{"formula": "the reaction Rh(hfac)(CO)2* + O* → Rh(CF3C(O)CC(CF3)O)(CO)2* + OH* on Rh(111) precovered with 7.6 O per nm²", "case": "1.57 nm² cell, hfac: hexafluoroacetylacetonate", "xc": "r2SCAN+rVV10//rev-vdW-DF2", "remark": "the same calculation in rev-vdW-DF2 missed its lab check on clean surfaces' barriers; the layer has a lower arrangement that the search missed; the barrier may be too high, as the path starts above the reactants' lowest state; the layer rearranges into a higher form than its reference, and a lower one may exist; the search may have missed a lower arrangement of the layer; the slab's lower magnetic state isn't used; the clean surface's cell may differ in width", "ΔΔE_TS (covered − clean, each vs. gas phase) [eV]": 3.02}
{"formula": "*(CH3)3CNH2 → *CH3C(CH2)(CH3)NH2 + *H on CO*-precovered Mo(110), 10.7 CO* nm⁻²", "case": "A = 1.12 nm²", "xc": "r2SCAN+rVV10//rev-vdW-DF2", "remark": "the same calculation in rev-vdW-DF2 missed its lab check on clean surfaces' barriers; it binds differently on the clean surface", "ΔΔE_TS (covered − clean, each vs. gas phase) [eV]": 0.70}
{"formula": "reaction HI* → H* + I* on Ru(0001) precovered with 1.9 (EtCp) per nm²", "case": "A = 1.59 nm²", "xc": "rev-vdW-DF2", "remark": "this method missed its lab check on clean surfaces' barriers; the clean surface's value is doubtful; the clean surface's cell may differ in width", "ΔΔE_TS (covered − clean, each vs. gas phase) [eV]": 0.23}